crystal & symmetry & case & theory & remark & formation energy E_f [eV] \\
\hline
cubic CuBaAs & No. 198 & neutral interstitial O, pure-element reservoirs, 24-atom supercell & LDA & doubtful: it includes the strain energy of another functional's geometry & -3.08 \\
HfZrTi3N5 & R3m & neutral H interstitial, 40-atom cell, from the pure elements & TM & doubtful: it includes the strain energy of another functional's geometry & 1.55 \\
monoclinic Cu5Si2S7 & No. 5 & neutral interstitial N, pure-element reservoirs, 28-atom supercell & MS-PBEl & doubtful: it includes the strain energy of another functional's geometry & 2.28 \\
tetragonal AlScGe & No. 129 & neutral antisite Al on the Ge sublattice, pure-element reservoirs, 24-atom supercell & PET-MAD-S 1.6 (machine-learned potential) & - & 0.52 \\
tetragonal AlCu4Ca2Ge3 & No. 115 & neutral antisite Al on the Cu sublattice (site 3 of 3), pure-element reservoirs, 30-atom supercell & GGA-PBEsol & - & 0.28 \\
monoclinic TaSc2MgN4 & No. 10 & neutral Sc vacancy defect (site 2 of 2), pure-element reservoirs, 32-atom supercell & r2SCAN+SOC & - & 5.22 \\
Cd6SSeTe4 & Cm & neutral Te vacancy (site 2 of 4), 24-atom cell, from the pure elements & HSE & doubtful: it includes the strain energy of another functional's geometry & 2.67 \\
hexagonal MoTa2N3 & No. 189 & neutral antisite Ta on the Mo sublattice, pure-element reservoirs, 36-atom supercell & GGA-PBEsol & doubtful: the cell isn't fully relaxed & -1.83 \\
orthorhombic Bi2CdRa2 & No. 72 & neutral Bi vacancy defect, pure-element reservoirs, 30-atom supercell & GGA-PBEsol & doubtful: it relaxed to a cell whose proportions differ from the given one's by over 8% & 1.95 \\
hexagonal SnZr4PN2 & No. 187 & neutral Sn vacancy defect, pure-element reservoirs, 32-atom supercell & r²SCAN & - & 2.10 \\
tetragonal AuPt3Ca2Ge4 & No. 115 & neutral interstitial B, pure-element reservoirs, 30-atom supercell & r2SCAN+SOC & doubtful: it includes the strain energy of another functional's geometry & 2.22 \\
tetragonal HfYSb & No. 129 & neutral antisite Y on the Hf sublattice, pure-element reservoirs, 24-atom supercell & PET-OMAD-S (machine-learned potential) & - & 0.02 \\
tetragonal Al12NbZr3 & No. 99 & neutral antisite Zr on the Al sublattice (site 1 of 8), pure-element reservoirs, 64-atom supercell & PET-OMat-S (machine-learned potential) & - & 0.59 \\
orthorhombic MoWGe2Si2 & No. 38 & neutral antisite Ge on the Si sublattice (next to 3 Ge, 3 Mo, 2 Si and 2 W), pure-element reservoirs, 36-atom supercell & rev-vdW-DF2 & doubtful: it includes the strain energy of another functional's geometry & 0.67 \\
Cs2Ga3 & Fmmm & neutral F interstitial, 30-atom cell, Cs-rich & BEEF-vdW & doubtful: it includes the strain energy of another functional's geometry & -4.23 \\
triclinic SnGaBa2As & No. 2 & neutral antisite Sn on the As sublattice, pure-element reservoirs, 30-atom supercell & SevenNet-l3i5 (machine-learned potential) & - & 1.87 \\